Computed values

r2SCAN+rVV10 predicts that AuLiCl2 (R-3m, No. 166) has a ρ_calc of 5.54 g/cm³, a decomposition energy ΔEd (compound minus competing phases) of 39 meV atom⁻¹ and an E_coh per atom of 3.21 eV atom⁻¹.

r2SCAN meta-GGA gives Ca2FeF6 (Immm) a ρ_calc of 3.70 g/cm³ and an E_coh per atom of 5.13 eV atom⁻¹.

r2SCAN+rVV10 predicts that InLuTe2 (R-3m, No. 166) has a ρ_calc of 6.98 g/cm³, a decomposition energy ΔEd (compound minus competing phases) of 24 meV atom⁻¹ and an E_coh per atom of 4.09 eV atom⁻¹.

DFT (PBE) gives Ba2NaBrF4 (P4/mmm, No. 123) a ρ_calc of 4.02 g/cm³, a decomposition energy ΔEd (compound minus competing phases) of 139 meV atom⁻¹ and an E_coh per atom of 4.54 eV atom⁻¹.

Experimentally, Ge (diamond cubic, Fd-3m) has a density of 5.323 g/cm³ (293 K). Experimentally, Ge (diamond structure, Fd-3m) has a cohesive energy of 372 kJ/mol. DFT (PBE) gives Ge (Fmmm, No. 69) a ρ_calc of 6.23 g/cm³, a decomposition energy ΔEd (compound minus competing phases) of 239 meV atom⁻¹, an E_coh per atom of 3.49 eV atom⁻¹ and a density of states at the Fermi level of 0.36 per eV per atom.

r2SCAN+rVV10 gives FeLaI3Cl3 (R3, No. 146) a ρ_calc of 4.21 g/cm³, a decomposition energy ΔEd (compound minus competing phases) of 144 meV atom⁻¹ and an E_coh per atom of 3.61 eV atom⁻¹.

r2SCAN+rVV10 predicts that OsGaSr2O6 (C2, No. 5) has a ρ_calc of 7.41 g/cm³, a decomposition energy ΔEd (compound minus competing phases) of 7 meV atom⁻¹ and an E_coh per atom of 5.61 eV atom⁻¹.

r2SCAN+U predicts that Mo3VO6 (Pc, No. 7) has a ρ_calc of 6.24 g/cm³ and a decomposition energy ΔEd (compound minus competing phases) of 13 meV atom⁻¹.